Calculated properties

r2SCAN predicts that LaZnSi [P6̄m2] has a D(E) averaged from about 0.4 eV below to about 0.4 eV above EF of 0.600 states/eV per atom.
PBEsol predicts that Co₈Ga₇Ni [Cmmm] (middle pair) has a D(E) averaged from about 0.4 eV below to about 0.4 eV above EF of 0.773 states/eV per atom.
WC predicts that BaAgO₂ [P4/mmm] has a D(E) averaged from about 0.4 eV below to about 0.4 eV above EF of 0.245 states/eV per atom.
r2SCAN predicts that CaRu2Zn2B [P4/mmm] has a D(E) averaged from about 0.4 eV below to about 0.4 eV above EF of 0.597 states/eV per atom.
r2SCAN predicts that Se replacing S in Cu₃AsS₄ [P4̄3m] (1 in 16) has a D(E) averaged from about 0.4 eV below to about 0.4 eV above EF of 0.350 states/eV per atom.
HSE06 gives Sn replacing Sb (site 1 of 3) in ordered AlAs₀.₅Sb₀.₅ [Cm] (1 in 8) a D(E) averaged from about 0.4 eV below to about 0.4 eV above EF of 0.252 states/eV per atom.
r2SCAN predicts that a neutral Fe vacancy defect (site 5 of 5) in Fe₁₄AlSi [P4/mmm] (32-atom cell) has a D(E) averaged from about 0.4 eV below to about 0.4 eV above EF of 0.609 states/eV per atom, a degree of spin polarisation around EF of -41.22 %, a net spin magnetic moment per cell of 68.6 μB and a highest spin moment of any atom of 2.931 μB.
HISS predicts that a neutral W-on-Hf antisite in HfWC [P31m] (27-atom cell) has a D(E) averaged from about 0.4 eV below to about 0.4 eV above EF of 0.261 states/eV per atom.
HSE06 gives Ti₅NbAl₆ [Immm] a D(E) averaged from about 0.4 eV below to about 0.4 eV above EF of 0.521 states/eV per atom.
HSE06 gives W replacing Ti in ScTiO [P4/nmm] (1 in 8) a D(E) averaged from about 0.4 eV below to about 0.4 eV above EF of 0.459 states/eV per atom.
OFR2 gives Bi replacing Sn in UNi₄Sn [F4̄3m] (1 in 4) a D(E) averaged from about 0.4 eV below to about 0.4 eV above EF of 1.231 states/eV per atom, a degree of spin polarisation around EF of 47.71 %, a net spin magnetic moment per cell of 3.58 μB and a highest spin moment of any atom of 1.409 μB.
PBEsol predicts that Au replacing Pd (site 3 of 4) in WPd₉Zn₂ [P4/mmm] (11.1% Au) has a D(E) averaged from about 0.4 eV below to about 0.4 eV above EF of 0.527 states/eV per atom.
PBEsol predicts that a neutral Y-on-In antisite (9-fold site) in Y₃PdIn₅ [P31m] (27-atom cell) has a D(E) averaged from about 0.4 eV below to about 0.4 eV above EF of 0.494 states/eV per atom.
r2SCAN gives As replacing S (site 3 of 5) in Hf₃S₅Te [P3m1] (1 in 20) a D(E) averaged from about 0.4 eV below to about 0.4 eV above EF of 0.175 states/eV per atom.
BEEF-vdW predicts that a neutral Ir vacancy defect (site 2 of 3) in Sr₂Ir₄ZnSn₃ [P4̄m2] (30-atom cell) has a D(E) averaged from about 0.4 eV below to about 0.4 eV above EF of 0.479 states/eV per atom.
HSE06 predicts that a neutral B interstitial in V8Zn [I4/mmm] (27-atom cell) has a D(E) averaged from about 0.4 eV below to about 0.4 eV above EF of 0.813 states/eV per atom.
BEEF-vdW gives TiAuZnGa [P-1] a D(E) averaged from about 0.4 eV below to about 0.4 eV above EF of 0.662 states/eV per atom.
r2SCAN+SOC gives a neutral Nb vacancy defect in La₂Nb₂O₅S₂ [I4/mmm] (33-atom cell) a D(E) averaged from about 0.4 eV below to about 0.4 eV above EF of 0.077 states/eV per atom.
r2SCAN predicts that alpha-tungsten monoboride [I4₁/amd] has a D(E) averaged from about 0.4 eV below to about 0.4 eV above EF of 0.295 states/eV per atom.
r2SCAN predicts that a neutral Ir vacancy defect (site 2 of 3) in La₄Ir₃Cu [Pmm2] (32-atom cell) has a D(E) averaged from about 0.4 eV below to about 0.4 eV above EF of 0.618 states/eV per atom.
HSE03 gives Sc3GeN2 [P63/mmc] a D(E) averaged from about 0.4 eV below to about 0.4 eV above EF of 0.196 states/eV per atom.
PBEsol gives a neutral Ti vacancy defect (site 1 of 3) in Ti₆TaAlC₄ [P6̄m2] (48-atom cell) a D(E) averaged from about 0.4 eV below to about 0.4 eV above EF of 0.505 states/eV per atom.
PBEsol gives Al substituting for Fe in Fe4Co5 [I4/mmm] (1 in 12) a D(E) averaged from about 0.4 eV below to about 0.4 eV above EF of 0.924 states/eV per atom, a degree of spin polarisation around EF of -58.12 %, a net spin magnetic moment per cell of 52.78 μB and a highest spin moment of any atom of 2.597 μB.
SG4 predicts that Nb₄BC [Fdd2] has a D(E) averaged from about 0.4 eV below to about 0.4 eV above EF of 0.646 states/eV per atom.
TASK predicts that Ag substituting for Ni in RhNi2Al3 [P4/mmm] (1 in 8) has a D(E) averaged from about 0.4 eV below to about 0.4 eV above EF of 0.348 states/eV per atom.
r2SCAN+rVV10 gives Y₂Pd₃RhGe₄ [C222] a D(E) averaged from about 0.4 eV below to about 0.4 eV above EF of 0.477 states/eV per atom.
PBEsol predicts that a neutral V-on-Fe antisite in V6MoFe [Pm-3] (32-atom cell) has a D(E) averaged from about 0.4 eV below to about 0.4 eV above EF of 1.151 states/eV per atom.
PBEsol gives MgZr₁₂Al₃ [P4/mmm] a D(E) averaged from about 0.4 eV below to about 0.4 eV above EF of 0.882 states/eV per atom.
PBEsol predicts that P replacing As in Zr₃Ti₃SiAs₂ [P31m] (1 in 6) has a D(E) averaged from about 0.4 eV below to about 0.4 eV above EF of 0.566 states/eV per atom.
r2SCAN-L predicts that Y replacing La in La₂RuNi₃ [R3̄m] (1 in 8) has a D(E) averaged from about 0.4 eV below to about 0.4 eV above EF of 0.819 states/eV per atom.
r2SCAN+rVV10 predicts that a neutral Ta-on-Mo antisite (next to 6 Se) in Ta₂Mo₂Se₅Te₃ [P3m1] (36-atom cell) has a D(E) averaged from about 0.4 eV below to about 0.4 eV above EF of 0.373 states/eV per atom, a degree of spin polarisation around EF of -1.64 % and a highest spin moment of any atom of 0.420 μB.
LDA predicts that a neutral Ta-on-Co antisite in Ta4CoP [I422] (24-atom cell) has a D(E) averaged from about 0.4 eV below to about 0.4 eV above EF of 0.719 states/eV per atom.